First-principles data

At the DFT-r2SCAN level, the (102) surface of MgSiSbP (I212121) shows a surface energy of 0.64 J m⁻².

According to DFT-r2SCAN, a (10-11)-oriented C2 Rh1 Ti3 surface (P63/mmc) has a surface energy of 2.30 J m⁻².

At the r2SCAN+rVV10 level, a (101)-oriented Hg3 Se2 Te1 surface (Cc) shows a surface energy of 0.29 J m⁻².

At the DFT-r2SCAN level, a (11-22)-oriented berlinite-type boron phosphate surface (remark: perhaps lowered by a distortion) shows a surface energy of 1.14 J m⁻².

At the r2SCAN+U level, a (0001)-oriented Ge3 O8 Zn2 surface (P63mc) (remark: may be polar) shows a surface energy of 0.81 J m⁻².

At the r2SCAN+rVV10 level, a (130)-oriented Al1 Cl6 Tl3 surface (Cmc21) shows a surface energy of 0.15 J m⁻².

At the DFT-r2SCAN level, the (331) surface of Sm4IrTl (F-43m) shows a surface energy of 1.09 J m⁻².

According to DFT-r2SCAN, a (201)-oriented ordered MgSiSb0.5P1.5 surface (C2) has a surface energy of 0.77 J m⁻².

According to DFT-r2SCAN, a (103)-oriented As1 Cu1 H1 Tb1 surface (P4/nmm) has a surface energy of 1.08 J m⁻².

At the DFT-r2SCAN level, a (20-1)-oriented O1 Ti5 surface (C2/c) shows a surface energy of 2.33 J m⁻².

According to DFT-r2SCAN, a (112)-oriented Br4 Se1 Tl2 surface (I4/mmm) has a surface energy of 0.10 J m⁻².

At the DFT-r2SCAN level, a (11-1)-oriented ordered CuGaTe1.5S0.5 surface (C2) shows a surface energy of 0.37 J m⁻².